First-principles data

Within DFT-HSE06, a neutral missing Mg atom (next to 2 Ag, 8 Ca and 4 Mg) in monoclinic intermetallic Ca<sub>3</sub>Mg<sub>2</sub>Ag (No. 12) (relative to the pure elements, supercell of 36 atoms) (remark: doubtful: it includes the strain energy of another functional's geometry) is found to have a formation energy of 0.65 eV.
Within DFT-r2SCAN, a neutral missing Zn atom in monoclinic intermetallic Sr<sub>2</sub>ZnGa<sub>2</sub> (No. 12) (relative to the pure elements, supercell of 30 atoms) is found to have a formation energy of 1.00 eV.
A neutral missing Pt atom (site 1 of 5) in tetragonal intermetallic ScPt<sub>12</sub>Sn<sub>3</sub> (No. 123) (relative to the pure elements, supercell of 32 atoms) was studied in DFT-HSE06 (remark: doubtful: it includes the strain energy of another functional's geometry), where its formation energy equals 2.43 eV.
Within SevenNet-0 (machine-learned potential), a neutral missing Ni atom (site 1 of 4) in tetragonal intermetallic Hf<sub>2</sub>Ni<sub>9</sub>Sn (No. 123) (relative to the pure elements, supercell of 48 atoms) is found to have a formation energy of 0.78 eV.
Within MACE-MPA-0 (machine-learned potential), a neutral N vacancy (next to 4 Hf, 1 Ti and 1 V) in HfTi2VN4 (P4mm) (32-atom cell, from the pure elements) is found to have a formation energy of 3.02 eV.
A neutral missing Cr atom (site 1 of 3) in trigonal Ti<sub>3</sub>Cr<sub>3</sub>CN<sub>5</sub> (No. 156) (relative to the pure elements, supercell of 48 atoms) was studied in r²SCAN+rVV10 (remark: not the ground state), where its formation energy equals 3.64 eV.
A neutral missing Mg atom in tetragonal intermetallic Ca<sub>3</sub>MgAg<sub>2</sub> (No. 123) (relative to the pure elements, supercell of 24 atoms) was studied in vdW-DF2 (remark: doubtful: it includes the strain energy of another functional's geometry), where its formation energy equals 0.60 eV.
Within MACE-MPA-0 (machine-learned potential), a neutral missing Al atom (site 1 of 8) in monoclinic Al<sub>8</sub>P<sub>2</sub>As<sub>3</sub>Sb<sub>3</sub> (No. 8) (relative to the pure elements, supercell of 32 atoms) is found to have a formation energy of 1.93 eV.
Within PET-OMat-S (machine-learned potential), a neutral Pd vacancy (site 2 of 5) in Pd12Zn3Bi (P4/mmm) (32-atom cell, from the pure elements) is found to have a formation energy of 0.67 eV.
Within DFT-r2SCAN, neutral antisite As on the P sublattice (next to 3 Ga and 1 In) in trigonal In<sub>5</sub>GaP<sub>2</sub>As<sub>4</sub> (No. 156) (relative to the pure elements, supercell of 48 atoms) is found to have a formation energy of -0.18 eV.
Within PET-MAD-S 1.6 (machine-learned potential), a neutral Sn vacancy (site 2 of 3) in La2Pd3InSn4 (P-4m2) (30-atom cell, from the pure elements) is found to have a formation energy of 1.63 eV.
A neutral missing Ni atom (4-fold site) in orthorhombic iridium nickel germanide IrNi<sub>3</sub>Ge<sub>2</sub> (No. 26) (relative to the pure elements, supercell of 24 atoms) was studied in DFT-PBEsol, where its formation energy equals 0.62 eV.
Within DFT-PBEsol, the neutral S_Pd defect in UPd2S4 (C2/c) (28-atom cell, from the pure elements) is found to have a formation energy of 1.26 eV.
Within r²SCAN+rVV10+SOC, neutral antisite Pt on the Se sublattice (site 3 of 4) in a sheet of Hf<sub>2</sub>PtSe<sub>4</sub>Te<sub>2</sub> (relative to the pure elements, supercell of 27 atoms) (remark: doubtful: it includes the strain energy of another functional's geometry) is found to have a formation energy of 2.01 eV.
Within DFT-PBEsol, a neutral missing Pt atom in monoclinic intermetallic Sc<sub>2</sub>PtSn (No. 11) (relative to the pure elements, supercell of 32 atoms) is found to have a formation energy of 3.29 eV.
Within SCAN+rVV10, neutral antisite Cd on the Zn sublattice (site 2 of 2) in trigonal magnesium cadmium zinc oxide MgCdZn<sub>6</sub>O<sub>8</sub> (No. 156) (relative to the pure elements, supercell of 32 atoms) (remark: doubtful: it includes the strain energy of another functional's geometry) is found to have a formation energy of 1.29 eV.